| crystal | symmetry | system | method | remark | result |
|---|---|---|---|---|---|
| Ni3Cu4 | I4/mmm, #139 | - | PBEsol | - | average volume per atom 10.9 Å3/atom |
| Zr3CN | R-3, #148 | under uniaxial strain of +1.6% in the [0001] direction | r²SCAN | - | DOS within ~0.2 eV of EF 0.678 states/eV per atom; ΔE vs. the undeformed cell 3.412 meV/atom; uniaxial stress (+ tensile, − compressive) 4.684 GPa |
| Sn3Ge2Pb9 | R3m | - | PET-OMat-S (machine-learned potential) | without LO-TO splitting | highest optical phonon frequency at Γ 183 1/cm |
| ZrNiGe | Pnma, #62 | - | PBE | - | magnetic moment 0.00 μ_B/atom |